Simulation summary

At the RPBE//rev-vdW-DF2 level, the reaction Ru(Me-amd)2(CO)2* + O* → Ru(Me-amd)(CO)2* + CH3NC(CH3)(O)NCH3* on Ru(10-15) (Me-amd: N,N'-dimethylacetamidinate) (remark: a much lower path may exist; only an estimate, as no saddle converged; further bonds break past the saddle) shows an activation energy Ea (reference: reactants adsorbed separately) of 2.64 eV. At the r²SCAN+rVV10//rev-vdW-DF2 level, the elementary step CH3C(CH2)CH3* + O* → CH3C(CH2)CH2* + OH* on Mo(110) (remark: the same calculation in rev-vdW-DF2 missed its lab check) shows an activation energy Ea (reference: reactants adsorbed separately) of 1.25 eV. At the r²SCAN+rVV10//rev-vdW-DF2 level, the elementary step NH2* + O* → NH* + OH* on Rh(111) (remark: the same calculation in rev-vdW-DF2 missed its lab check; the slab's lower magnetic state isn't used) shows an activation energy Ea (reference: reactants adsorbed separately) of 1.32 eV. According to rev-vdW-DF2, the reaction Ir(CH2CHCHCH2)(Cp)* + O* → Ir(cyclo[CCHCHCHCH])(CH2CHCHCH2)* + OH* on Ir(111) (remark: this method missed its lab check; a lower path, on which other bonds change too, may exist) has an activation energy Ea (reference: reactants adsorbed separately) of 0.75 eV. At the optB88-vdW//rev-vdW-DF2 level, the formation of Al(CH3CH(CH2)CH3)2Cl* and ScCl2* from Al(CH3CH(CH2)CH3)2* and ScCl3* on the Al/Sc termination of Al3Sc(111) (remark: the same calculation in rev-vdW-DF2 missed its lab check) shows an activation energy Ea (reference: reactants adsorbed separately) of 1.07 eV.